DFT results

CsHgInF6 (Imma); r2SCAN; average Cs Bader charge 0.95 e; average Hg Bader charge 1.34 e; average In Bader charge 2.20 e; average F Bader charge -0.75 e